Simulation summary

At the r2SCAN level, the Li-In pair (Liᵢ–In_Ge) in germanium (at the measured lattice, charge 0, C3v symmetry, local vibrational mode: the highest of 2, mainly a stretch of In-Li) shows a harmonic frequency shift on replacing the defect's ⁷Li with ⁶Li of 26.9 cm-1. According to r²SCAN on HSE06 geometries, a W interstitial defect in gallium mononitride (charge +1, spin 1/2, about Cs symmetry, nucleus: Ga with 2 N at 1.87 to 1.89 Å and 1 W at 2.34 Å, 2.34 Å from the atom with the most spin, mean of 2 alike) (remark: the isotropic part lacks core polarization; in a test radical the isotropic part was over 25% off the all-electron value) has a gallium-69 contact hyperfine constant of 160 MHz and a Ga-69 dipolar hyperfine constant A_dip (A∥ = A_iso + 2A_dip) of 17.2 MHz. At the HSE06 at r²SCAN's lattice level, the Si-B pair (Si_Al–B_Al) in aluminium nitride (charge state 0, C1 symmetry) shows a ⟨d(B–N)⟩ over 3 N neighbors of the defect B of 1.592 Å and a smallest bond length r(Si–N) at the defect centre of 1.689 Å. At the r²SCAN on r²SCAN+rVV10 geometries level, the reaction B-N + HCl → B-Cl + H-N of one molecule with one B-N bond in sp²-bonded a-BN (local geometry of one bond selected for a low transition state: length 1.44 Å, B–N–B angles involving it 106° and 112°, 3 N nearest neighbours at the attacked B, 3 B at the leaving N) (remark: barely checked against measurements; the glass is a bond-switching model; probably about 0.2 eV too low, to judge by coupled cluster on molecules; the highest of 2 saddles; next to no barrier is left with zero-point energy) shows a ΔE‡ relative to the molecule's lowest minimum beside the bond of 0.02 eV. At the LC-ωPBE-D3(BJ)/SMD//B3LYP-D4 level, the BF₂-OSi(OH)₃ + H₃PO₄ + H₃O⁺ reaction in water (B-O cleavage, borosilicate glass cluster model) (explicit solvation by 3 extra waters, 1 molar etchant in preassociated form, associative channel) (remark: this method missed its lab check) shows a Gibbs energy change ΔG for forming the prereaction complex from the separated reactants at 25 °C of 20.0 kJ/mol, a Gibbs free energy of the first transition state (B-O bond formation and H transfer) relative to the separated reactants at 25 °C of 32.0 kJ/mol, a free-energy difference at 25 °C (first intermediate, an adduct, minus separated reactants) of -15.1 kJ/mol, a Gibbs free energy change from the isolated reactants to the second transition state (hydrogen transfer) at 25 °C of 0.4 kJ/mol, a Gibbs energy ΔG of the 2nd intermediate (addition complex) relative to the infinitely separated reactants at 25 °C of -5.5 kJ/mol and a Gibbs energy ΔG of the B–O bond-breaking transition state TS3 at 25 °C referenced to infinitely separated reactants of 41.1 kJ/mol. According to r²SCAN+rVV10, (Sr,Ta)-codoped HfO₂ in the non-polar Pbcn phase, with Sr on 6.25% and Ta on 12.5% of cation sites (zero stress, one Hf₂₆Ta₄Sr₂O₆₄ special quasirandom structure (SQS)) has an effective coordination of Ta atoms of 5.6, a mean bond length around Ta of 1.985 Å, an effective coordination of Hf atoms of 5.8, a mean bond length around Hf of 2.084 Å, an effective coordination of Sr atoms of 6.5 and a mean bond length around Sr of 2.429 Å. According to HISS, Y on Zr's site in ZrSiO4 (space group I41/amd) (net spin 2 μB at charge +1 and 1 μB at charge 0) (remark: such barriers missed their lab check, and real ones can be far lower) has a classical hole capture barrier at charge 0 from the configuration coordinate diagram of 0.12 eV. At the HSE06 level, the F-S pair (Fᵢ–S_O) in baddeleyite-type hafnium(IV) oxide (charge 0, spin 1/2, on the O site with 3 Hf at a mean 2.08 Å, about C1 symmetry, nucleus: Hf with 7 O at 2.04 to 2.24 Å, 4.08 Å from the atom with the most spin) (remark: this charge is never the stable one) shows a ∫(ρ↑ − ρ↓) dV over the atom's Voronoi cell of 0.007 electrons, an integrated p spin density inside the atomic PAW sphere of 0.001 electrons and a N_d↑ − N_d↓ in the atom's PAW sphere of 0.006 electrons. According to rev-vdW-DF2, the reaction Hf(HN(CH3)2)(NH2)(Cp)* → Hf(NH2)(Cp)* + HN(CH3)2* on Hf/N-terminated HfN(100) has a Hf-N separation at the saddle point for the dissociating bond of 3.12 Å, an imaginary frequency of the transition state (magnitude, rigid slab) of 47 cm-1, a net atomic Bader charges summed over the adsorbate in the transition state of -0.09 e and a ZPE difference between transition state and initial state of -0.03 eV. At the HSE06 (partly with r²SCAN force constants) + T-matrix and Boltzmann transport level, a H dopant on a Te site in zinc telluride (charge state +1, off-site H (interstitial–vacancy-like), free-carrier scattering neglected, defect concentration 1×10²⁰ cm⁻³) (remark: the same calculation in r2SCAN missed its lab check on dopants that give free carriers; the defect's scattering is probably a little low) shows a lattice thermal conductivity at 300 K with defect scattering from force-constant changes only of 6.41 W/m·K. At the RPBE//r²SCAN+rVV10 level, the reaction Ti(NMe2)4 → Ti(NMe2)3* + NMe2* (dissociative adsorption) on Re(0001) clean surface (A = 1.05 nm² per surface cell) (remark: not checked against measurements) shows an adsorption energy before reaction (negative if bound) of 0.42 eV, a reaction energy relative to the separated reactants of 0.92 eV and a reaction energy relative to the separated reactants, product at the best site found of 0.28 eV. According to HSE06, Ni on Sn's site in rutile SnO2 (space group P42/mnm) (charge -1, spin 3/2, about D2h symmetry, nucleus: Sn with 6 O at 2.03 to 2.09 Å, 3.68 Å from the atom with the most spin, mean of 4 alike) (remark: the ground state is unsure; the isotropic part lacks core polarization) has an isotropic ¹¹⁹Sn hyperfine coupling constant A_iso of -2.01 MHz and an axial component b of the tin-119 hyperfine tensor (A∥ = A_iso + 2b) of -1.69 MHz. At the PBEsol level, the band of the antisymmetric N-C stretch of CH3 bonded to N (mixed with the rock of CH3 bonded to N; the lower in wavenumber of 2 such; one mode per cell) at the reacting site before the step NMe2* + H* → HNMe2 (earlier: HNMe2 dissociates at a bond to H) on bare Rh(111) (1.0 nm² cell) shows an avg. bond length (stretching bonds) of 1.460 Å. At the HSE06 level, interstitial hydrogen close to the interface of o-HfO₂(100) with amorphous SiO₂ (depth of 0.9 Å in amorphous SiO₂ from interface 1, 1 O neighbor(s) in charge state +1, 1 Si neighbor(s) in charge state -1) (remark: one site in one model; this method missed its lab check; includes rebonding) shows a total mass-weighted displacement, +1/-1 of 9.8 amu^½ Å. According to r²SCAN+rVV10//rev-vdW-DF2, the reaction CH₃NC(CH₃)NCH₂* + O* → CH₃NC(CH₃)NCH* + OH* on the Cu(111) surface (remark: not checked against measurements) has a ΔE of reaction with adsorbates at infinite separation of -0.06 eV. According to LAK with a full core hole on r²SCAN geometries, an O atom (neighbours Ga at 1.82 Å (which has 4 O), In at 2.11 Å (6 O), In at 2.14 Å (6 O); 3.88 Å from the defect) at an O vacancy (charge 0; the missing O was bonded to 1 In and 2 Ga; nearest metals Ga at 1.6 Å, Ga at 1.8 Å, In at 2.2 Å, Ga at 3.2 Å and Ga at 3.5 Å) in a-InGaO (In:Ga = 1:2) (broadened by 1 eV, energy scale aligned to the experimental peak of ZnO) (remark: not checked against measurements; a learned potential made the glass) has an oxygen K-edge photoabsorption cross section at peak 1 of 3 of 1.11 Mb, a σ_peak (O K-edge, 2nd of 3 peaks) of 0.82 Mb and a σ_abs at the 3rd of 3 O K-edge peaks of 0.77 Mb. At the DD-PBE0 level, interstitial Cl in amorphous Ga-Zn oxide (Ga:Zn = 1:2) (at a site where it rests at charge -1 as a chloride ion, with Cl bonded to Zn at 2.35 Å, Zn at 2.42 Å, Zn at 2.55 Å, Fermi level at the conduction band minimum, against ½Cl2) (remark: a learned potential made the glass; not checked against measurements; one site in one model) shows a formation energy in charge state -1 of -2.32 eV. According to RPBE, Zn_2/(2×2)-O/Ru(0001) (θ_O = 0.25 ML, O at hcp sites) (most stable structure located, not reacted with the substrate) (remark: the same calculation in r2SCAN+rVV10 missed its lab check) has a −E_form per atom of the adsorbed cluster, relative to isolated adatoms (positive = stable) of 0.08 eV, an adatom detachment energy (one atom, final state an isolated adatom) of 0.16 eV, an E/atom above the bulk metal of 0.00 eV and an E_b/n relative to isolated gas-phase atoms (positive = bound) of 0.74 eV. At the transition-state theory on RPBE//r²SCAN+rVV10 level, the etch step (*NH)Si(CH3)3 + HF(g) → *NH2 + SiF(CH3)3(g) (HF breaking the last Si-N back bond) on α-cristobalite SiO₂(101) surface with 4.9 single silanols/nm² (simulation cell of 1.63 nm²) (remark: r2SCAN+rVV10 missed its lab check on barriers; a higher saddle may lie on the way; the saddle covers only a later part of the step) shows a log10(r/s⁻¹) for barrier crossing per vacant site from the gas at 1 Torr and 25 °C of -3.8, a log10(r/s⁻¹) for barrier crossing per vacant site from the gas at 1 Torr and 250 °C of -1.6, a log10(r/s⁻¹) for barrier crossing per vacant site from the gas at 1 Torr and 600 °C of -0.3, a log₁₀[k(25 °C)/s⁻¹] for reaction from the adsorbed complex of 0.9, a log₁₀[k(250 °C)/s⁻¹] for reaction from the adsorbed complex of 5.9 and a log₁₀[k(600 °C)/s⁻¹] for reaction from the adsorbed complex of 8.6. At the PBE0-D3(BJ)/SMD//B3LYP-D4 with 12 explicit outer waters level, the solution-phase equilibrium [Pt(C₂HO₄)(H₂O)₃]⁺ ⇄ [Pt(C₂O₄)(H₂O)₂] + H⁺ + H₂O (solvent: water) (ligand, in any protonation state: oxalate) (remark: the same calculation in ωB97M-V/SMD missed its lab check; the method's mean absolute error on like measurements is 2.2 log units) shows a dissociation constant (pKa, 25 °C) of -5.2. According to ωB97M-V/SMD//B3LYP-D4, the aqueous oxidation of the Si-Si bond of Si(SiH3)(OH)2-SiH3 (a cluster model of silicon) by H2O2 (4 further explicit waters, etchant at 1 mol/L, multistep oxidation) (remark: this method missed its lab check) has a Gibbs energy change ΔG for forming the prereaction complex from the separated reactants at 25 °C of 17.9 kJ/mol, a Gibbs energy of the addition intermediate at 25 °C measured from the isolated reactants of 72.5 kJ/mol, a ΔG(TS2) vs. separated reactants (Si–O formation, Si–Si and O–O scission, H transfer, 25 °C) of 89.3 kJ/mol and a Gibbs free energy of the product complex relative to the separated reactants at 25 °C of -534.8 kJ/mol. According to HSE06 on r²SCAN geometries, an In atom (bonded to 6 O; 2.65 Å from the defect) (the higher in coupling of 2 such) at interstitial H (charge -1; as a hydroxyl; nearest metals Zn at 2.4 Å, In at 2.6 Å, In at 2.6 Å, In at 2.7 Å and In at 2.9 Å) in amorphous In-Zn oxide (In:Zn = 5:1) (remark: such values missed their lab check, which had only other elements; a learned potential made the glass; metals trap two of the electrons, and in HSE06 such forms are almost never as stable as charge +1; includes a lasting rearrangement of the glass) has a C_Q(¹¹⁵In) of 169 MHz. According to HSE06 ΔSCF on r²SCAN+rVV10 geometries, a C atom (in C2H5Zn; bonded to 2 H, C and Zn) of the adsorbed product of the step ZnEt2 → ZnEt* + Et* on bare InP(110) (coverage 0.68 per nm²) (remark: its lab check passed, but had no case like this; the product may have lower forms) has a BE(C 1s) relative to E_vac of the surface prior to adsorption (single-line experimental calibration) of 288.82 eV. At the HISS level, N on C's site with added H near the interface of nitrided SiO2 on the polar faces of 4H-SiC (3.8 Å into 4H-SiC from interface 1, Si face (0001) of 4H-SiC against nitrided SiO₂) (remark: one site in one model; shallow levels aren't counted; its depth differs with its charge) shows an equilibrium charge state for E_F = E_VBM of 4H-SiC of 2 e and a q at E_F = E_CBM (4H-SiC) of 0.00 e. At the r2SCAN level, an O atom (bonded to 2 In and 1 Ga; 2.57 Å from the defect) at interstitial H (charge -1; as H on metal; nearest metals In at 1.9 Å, In at 2.0 Å, Zn at 2.5 Å, In at 3.0 Å and In at 3.6 Å) in amorphous InGaZnO_x (In/Ga/Zn molar ratio 10/1/1) (remark: not checked against measurements; a learned potential made the glass; usually not the lowest form at this charge; without the cell's charged background, about 0.2 eV higher per unit of positive charge; with the core hole its sign may differ) shows an initial-state contribution to the O 1s binding energy shift from the average over O atoms in the defect-free film of 0.02 eV and a change in the atom's initial-state O 1s binding energy on introducing the defect of -0.15 eV. According to HSE06 on r²SCAN geometries, a Zn atom (bonded to 5 O at 1.89 to 2.35 Å) in amorphous In-Ga-Zn oxide (In:Ga:Zn = 5:1:6) (defect-free, quenched sample 7) (remark: such values missed their lab check; a learned potential made the glass) has a C_Q(⁶⁷Zn) of -30.9 MHz. According to binary-encounter-Bethe (BEB) theory on G0W0 levels//ωB97X-D3(BJ), gaseous Ti(GeH3)(NMe2)3 (name: tris(dimethylamido)(germyl)titanium) (remark: not checked against measurements) has a total electron impact ionisation cross-section at 70 eV of 35.7 Å², a total electron impact ionisation cross-section at 100 eV of 34.4 Å², a total electron impact ionisation cross-section at 200 eV of 26.9 Å², a total electron impact ionisation cross-section at 500 eV of 15.6 Å² and a total electron impact ionisation cross-section at 1000 eV of 9.42 Å². At the PBEsol on r²SCAN geometries level, Co diffusing by the vacancy mechanism in Ni₂Al₃ (space group P3̄m1, #164) (substitutional on the Al site, paired with V_Al) (remark: not checked against measurements; an upper bound; activation energies built on it missed their lab check) shows a migration barrier within the (001) plane of 1.22 eV, an upper bound on the migration barrier for three-dimensional diffusion of 1.45 eV and a peak energy of the highest impurity–vacancy exchange step, measured from the most strongly bound impurity–vacancy pair of 1.22 eV. At the rev-vdW-DF2 level, an ordered monolayer of the amine C12H27N (R-NH2 → RNH2*, R = dodecyl) on bare WC(0001), ending in W (areal density 4.55 nm⁻², 1-molecule supercell) (remark: not checked against measurements) shows a reaction energy per molecule relative to the uncoated surface and gas-phase molecules (negative = favorable) of -2.07 eV, an area-normalized reaction energy with respect to the uncoated substrate and the vapor (negative values favorable) of -9.4 eV/nm² and a bare-surface work function Φ_0 of 5.15 eV. At the LAK on r²SCAN geometries level, a Zn atom (bonded to 3 O; to 4 O without the defect; 2.70 Å from the defect) at an O vacancy (charge +2; the missing O was bonded to 2 Ga and 2 Zn; nearest metals Ga at 2.2 Å, Zn at 2.4 Å, Ga at 2.4 Å, Zn at 2.7 Å and Zn at 2.8 Å) in a-GaZnO (Ga:Zn = 2:1) (remark: such values missed their lab check; a learned potential made the glass) shows a C_Q(⁶⁷Zn) of 55.7 MHz. At the DD-r²SCAN level, Pd on Mg's site in MgO (space group Fm-3m) (net spin 2 μB at charge 0 and 1 μB at charge -1) (remark: such values missed their lab check) shows an emission FWHM at 0 K for electron capture in charge state 0 of 0.73 eV and an emission linewidth at 0 K for hole capture by the -1 charge state of 0.72 eV. At the B3LYP-D4/C-PCM level, the third transition state (TS3) on the pathway in which NH₂O⁻ attacks GeH₂(OH)-SiH₃ (a cluster representing SiGe) in water and cleaves its Ge–Si bond (3 further explicit waters, etchant at 1 mol/L, associative path; at this point: H transfer) shows a Ge–Si(leaving group) distance of 4.157 Å and an abs(ν_imag) of 1131 cm-1.